{"formula": "AsCuOPd", "sg": "P4/nmm, no. 129", "xc": "MACE-MPA-0 (machine-learned potential)", "remark": "without LO-TO splitting", "highest optical phonon frequency at Γ [1/cm]": 449}
{"formula": "In2GaAlSb4", "sg": "R3m", "xc": "B1WC", "calculated bandgap [eV]": 0.51}